First-principles data

CaMn3(CO3)4 (R32); r²SCAN+U; avg. spin mag. moment per Mn (own + induced): 5 μ_B
Ce3Rh4Si4 (Immm); DFT-r2SCAN; per-atom electron population of the occupied Ce(5d) states: 2.2; mean energy of the filled cerium 5d states measured from the Fermi level: -2.69 eV; per-atom electron population of the occupied Ce(4f) states: 1.1; mean energy of the filled cerium 4f states measured from the Fermi level: -0.50 eV; per-atom electron population of the occupied Rh(4d) states: 8.3; mean energy of the filled rhodium 4d states measured from the Fermi level: -2.99 eV
Mn5Al2B2 (Cmce); DFT-r2SCAN; Mn 3d contribution to N(EF) in states per eV per Mn atom: 0.52; Al 3p contribution to N(EF) in states per eV per Al atom: 0.15; B 2p contribution to N(EF) in states per eV per B atom: 0.099
Mo12NiAl3 (Pmmm); DFT-r2SCAN; nickel electric field gradient (Vzz): -1.24 ×10²¹ V/m²; (Vxx − Vyy)/Vzz at the Ni site: 0.68; Ni NQCC (absolute value): 4.86 MHz; highest NQR transition frequency for Ni: 2.61 MHz